DFT results

Calculations on an O atom (bonded to 1 In, 1 Ga and 2 Zn; 2.95 Å from the defect) at interstitial H (charge -1; as a hydroxyl; nearest metals Zn at 2.4 Å, Zn at 2.4 Å, In at 2.5 Å, Ga at 2.6 Å and In at 2.6 Å) in a-InGaZnO4 cooled at a rate of 270 × 10¹² K/s with HSE06 on r2SCAN geometries (remark: such values missed their lab check; a learned potential made the glass; metals trap two of the electrons, and in HSE06 such forms are almost never as stable as charge +1) yield a ¹⁷O QCC (C_Q) of -2.48 MHz.